First-principles data

In2Al3P4Sb [R3m], (11-20) surface, 8.2 Å film | r2SCAN meta-GGA | theoretical band gap 1.32 eV
Si5C3 [I-42m, #121] | TASK | theoretical band gap 0.59 eV
Mo3Rh [Pm-3n, #223] | HSE06 hybrid DFT | theoretical band gap 0.00 eV
Ru4NiAl2Ge3 [Cm, #8] | HSE06 hybrid DFT | theoretical band gap 0.00 eV
MgMnTeSe [Pmm2, #25] | PBEsol+DMFT | theoretical band gap 2.13 eV
YbNiAl [P-62m, #189] | HSEsol | theoretical band gap 0.00 eV
InAlS3 [Cmc2_1, #36] | GW (G₀W₀@PBE) | theoretical band gap 3.11 eV
FeCr2Se4 [C2/m], (110) surface, 10.2 Å film | PBEsol+SOC | theoretical band gap 0.00 eV
(1 0 1) L10 AuCu surface, d_slab = 11.1 Å | WC | theoretical band gap 0.00 eV
(0 1 0) VO2 surface [Cmcm, #63], d_slab = 10.4 Å | HSEsol | theoretical band gap 0.55 eV [experiment: bulk VO2 (P21/c): band gap 0.7 eV (300 K)]
(0 0 1) ZrIrGa2 surface [Cmcm, #63], d_slab = 12.8 Å | HSE12s | theoretical band gap 0.00 eV
Ga4AlP3As2 [R3m], (11-20) surface, 5.9 Å film | HISS+SOC | theoretical band gap 1.24 eV
Ni3B [Cmcm], (100) surface, 4.1 Å film | HSEsol | theoretical band gap 0.00 eV [experiment: bulk Ni3B (Pnma): band gap 0 eV (a metal, no gap)]
BaMgSi [Pnma, #62] | GW (G₀W₀@r²SCAN) | theoretical band gap 0.43 eV
ScTiCu4Al2 [I41/amd] | HSE06 hybrid DFT | theoretical band gap 0.00 eV
(0 1 0) CsHgFCl2 surface [P2_1/m, #11], d_slab = 6.7 Å | MS-B86bl (remark: doubtful: the cells may differ in a second way, such as a distortion that only some of them made, so their differences needn't come from the stated change) | theoretical band gap 3.22 eV
(0 1 0) GaAlNSb surface [Cc, #9], d_slab = 3.7 Å | HISS+SOC | theoretical band gap 2.39 eV
IrSnS4 [P2/m, #10], 2D sheet, 1L | DFT-LDA (remark: doubtful: the cells may differ in a second way, such as a distortion that only some of them made, so their differences needn't come from the stated change) | theoretical band gap 0.00 eV
Bi2SSeTe [Pm] | HSE06+D3 | theoretical band gap 0.81 eV
(1 0 0) SbTeSe surface [C2/m, #12], d_slab = 6.3 Å | HSE06 hybrid DFT | theoretical band gap 0.00 eV
(10-10) La3CoAl3Sn2 surface [P-62m, #189], d_slab = 19.2 Å | HSE06 hybrid DFT | theoretical band gap 0.00 eV
(0 1 0) VNiGe surface [P2_1/m, #11], d_slab = 6.1 Å | DFT (PBEsol) | theoretical band gap 0.00 eV
La9Ga4 [I4/m, #87] | BEEF-vdW | theoretical band gap 0.00 eV
(1 0 1) Ta5Rh4Pt surface [P4/mmm, #123], d_slab = 8.4 Å | DFT (PBEsol) | theoretical band gap 0.00 eV
Rb2Cu2HfTe4 [C2/m] | r2SCAN meta-GGA | theoretical band gap 0.00 eV
(0 1 0) ordered SnS0.5Te0.5 surface [Pmc2_1, #26], d_slab = 4.6 Å | HSE06 hybrid DFT (remark: doubtful: the cells may differ in a second way, such as a distortion that only some of them made, so their differences needn't come from the stated change) | theoretical band gap 1.85 eV
(1 1 0) TaMo surface [I4/mmm, #139], d_slab = 11.2 Å | HSE06 hybrid DFT | theoretical band gap 0.00 eV
(1 0 0) Y2HfGa2 surface [P4/mbm, #127], d_slab = 10.9 Å | HSE06 hybrid DFT | theoretical band gap 0.00 eV
WMoSSe3 [P2/m, #10], 2D sheet, 1L | HISS | theoretical band gap 2.11 eV
CoPt2Ni2Si4, (11-20) slab, thickness: approx. 8 Å | r2SCAN meta-GGA | theoretical band gap 0.00 eV
(0 1 0) Ca2Ir2InSn3 surface [Cm, #8], d_slab = 8.7 Å | HSE06 hybrid DFT | theoretical band gap 0.00 eV
(0 1 0) La3Pd3Ge surface [Imm2, #44], d_slab = 6.5 Å | r2SCAN meta-GGA | theoretical band gap 0.00 eV